Calculated properties

When a defect pair of vanadium incorporated on the Si sublattice and F incorporated on the C sublattice in 4H-SiC (4H polytype, charge -1, spin 3/2, on the hexagonal site of Si and the quasi-cubic site of C, about Cs symmetry, nucleus: V with 1 F at 1.97 Å and 3 C at 2.04 to 2.13 Å, part of the defect and with the most spin) is calculated with HSE (remark: transition-metal guests' couplings missed their lab check; the orbital term is left out, and may be large), the ⁵¹V principal hyperfine parameter Aii closest to zero is 27.4 MHz, the intermediate-magnitude principal value of the ⁵¹V hyperfine tensor is -60.0 MHz, the ⁵¹V HFC tensor eigenvalue with the largest absolute value is -98.4 MHz and the core-electron contribution to the ⁵¹V Fermi contact coupling is -175 MHz.